crystal; space group; method; remark; E_form [eV/atom]
NiPt2Cu3; Pmmm, no. 47; PBEsol; -; -0.1
lithium cyanamide; I4/mmm, no. 139; PBEsol; -; -0.7
Pb3AsClBr2; P4/mmm, no. 123; HSE06; -; -0.7
ZnFeO2; Pmmm, no. 47; HSE06; doubtful: it includes the strain energy of another functional's geometry; -1.4